First-principles data

r²SCAN gives MgLaCuZn (space group F-43m) an electronic density of states near the Fermi level (within about 0.2 eV) of 0.482 states/eV per atom and a ⟨vF⟩ of 4.522 10⁵ m/s.

HSE predicts that La2GaTe(11-20) surface (space group R-3m) (thickness t = 6.5 Å) has a work function Φ of 2.74 eV.

r²SCAN gives IrPtGe4(110) surface (space group I41/amd) (thickness t = 8.4 Å) a work function Φ of 4.88 eV.

r²SCAN gives MgIn7 (space group Fm-3m) a cell length a of 9.317 Å.